DFT results

PET-OMAD-S (machine-learned potential) gives Hf2Ti4In2C [No. 139] (remark: doubtful: it relaxed to a cell whose proportions differ from the given one's by over 8%; without LO-TO splitting) a maximum zone-center phonon frequency (no LO-TO splitting) of 610 1/cm. PBEsol gives neutral helium in an interstitial position in Sc5Al3 [No. 123] (32-atom simulation cell) a density of states within about 0.4 eV of the Fermi energy of 0.877 states/eV per atom. PBEsol predicts that a neutral Sc-on-Cu antisite in ScPdCu [Cmcm] (36-atom cell) has a density of states within about 0.4 eV of the Fermi energy of 0.622 states/eV per atom. r²SCAN gives hafnium-site zirconium in LaScHfPt2 [No. 119] (20% Zr doping) a cell length a of 4.574 angstrom, a c of 10.96 angstrom, an average of the 4 shortest interatomic distances from the doping site of 2.704 angstrom and a relative change in volume per atom of 0.219 %. HSE12s gives VW4Si3 [No. 140] a calculated electronic band gap of 0.00 eV. HSE06 predicts that the (100) surface plane of CaScTaIr2 [No. 119] (t_film = 6.5 Å) has a density of states within about 0.2 eV of the Fermi energy of 0.590 states/eV per atom. PBEsol gives a (110)-oriented film of Fe4PtNi (thickness: approx. 8 Å, indexing: ordered cell, substitution: Co for outermost Fe) a magnetic moment per atom of 1.68 μB per atom. PBEsol predicts that nitrogen-site carbon (next to 1 Hf and 5 Zr) in HfZr3N2 [No. 38] (site fraction 1/8) has a ΔE_sub of 2.10 eV.